[GGA-PBEsol] CaMg2PAs (P3m1) (remark: without LO-TO splitting): highest-frequency Γ mode without LO–TO splitting = 309 cm^-1
[optPBE-vdW] Zn2MgSe3 (I-4m2), under biaxial strain of -1% in the (001) plane: cell volume per atom = 24.7 Å^3/atom
[LAK] Pt2Ir2Pb4C3N (Fmmm): electronic DOS in a window of about ±0.4 eV centered on the Fermi energy = 0.357 states/eV per atom
[MVS] TaN2F4 (P-1): electronic DOS in a window of about ±0.2 eV centered on the Fermi energy = 0.696 states/eV per atom
[r2SCAN+rVV10] TeAsCl (P6_3mc): electron effective mass = 0.21 m0
[r2SCAN+rVV10] Pt2WSe4Te2 (C2/m): lowest q = 0 optical phonon frequency ν_opt (minus sign if imaginary) = -118.3 cm^-1
[TM] SiSn (P-6m2), -1% biaxial strain in the (0001) plane: E_strain = 3.171 meV atom⁻¹, mean biaxial stress (tension positive) = -1.631 GPa
[PET-MAD-S 1.6+D3(BJ) (machine-learned potential)] AlGa4As5 (R3m): G_VRH = 40.89 GPa, aggregate Young's modulus Y (VRH) = 101.9 GPa, Poisson's ratio νH in the Hill approximation = 0.246, Vickers hardness HV from an empirical formula = 6.174 GPa, aggregate compressional wave velocity VP = 4.913 km/s, vt (polycrystal) = 2.851 km/s
[optB88-vdW] Cu3Nb (Pm-3m): calculated band gap = 0.00 eV
[HSE] ZnSiAs2 (R3m), at 1.5 GPa: electronic DOS in a window of about ±0.2 eV centered on the Fermi energy = 0.040 states/eV per atom
[PET-OMAD-S+D3(BJ) (machine-learned potential)] SiBiTe3 (P-31m): G_VRH = 15.48 GPa, aggregate Young's modulus Y (VRH) = 40.24 GPa, c11 = 58.37 GPa, c12 = 22.85 GPa, c13 = 22.60 GPa, c33 = 49.30 GPa
[r2SCAN+D3(BJ)] S (C222_1): lowest q = 0 optical phonon frequency ν_opt (minus sign if imaginary) = 75.45 cm^-1
[HSE] Sn2Al3RuY3 (P-62m), at the lattice parameters of Sc3RuAl3Sn2: electronic DOS in a window of about ±0.2 eV centered on the Fermi energy = 0.241 states/eV per atom
[LDA] Cd4SSe2Te (Pmm2): lowest q = 0 optical phonon frequency ν_opt (minus sign if imaginary) = 27.14 cm^-1
[GGA-PBEsol] NaSrBa2 (Cmmm) (remark: doubtful: it relaxed to a cell whose proportions differ from the given one's by over 8%): electronic DOS in a window of about ±0.2 eV centered on the Fermi energy = 1.411 states/eV per atom, average Fermi velocity = 2.136 10⁵ m/s, intraband plasma frequency ωp (isotropic average) = 2.442 eV, in-plane Drude plasma frequency = 2.598 eV, intraband plasma frequency ωp (E ∥ c) = 2.093 eV, ρ × λ (directional average) = 25.67 10⁻¹⁶ Ω m²
[PBEsol+SOC] Fe7Al2 (P-3m1), at 9 GPa: total magnetic moment per atom = 1.59 Bohr magnetons per atom
[MACE-MPA-0 (machine-learned potential)] PdCoZr4 (P4/mmm): formation energy from the elements = -0.34 eV atom⁻¹
[HSE] eta-Ti3N2, at 15 gigapascals: calculated band gap = 0.00 eV
[MACE-MPA-0+D3(BJ) (machine-learned potential)] Zn2CaSO6 (R-3): lowest q = 0 optical phonon frequency ν_opt (minus sign if imaginary) = 111.5 cm^-1
[DD-RSH-CAM] AsOF (P-1): calculated band gap = 6.45 eV
[TASK] Bi2CdSr2 (Cmc2_1): calculated band gap = 0.92 eV
[r²SCAN] PbCdSr2S4 (P2/m) (remark: without LO-TO splitting): highest-frequency Γ mode without LO–TO splitting = 269 cm^-1
[PET-MAD-S 1.6 (machine-learned potential)] Mg5Hf (Cmmm): cell volume per atom = 22.0 Å^3/atom
[r2SCAN+D3(BJ)] YLuGa2Te6 (Cm): cell volume per atom = 33.5 Å^3/atom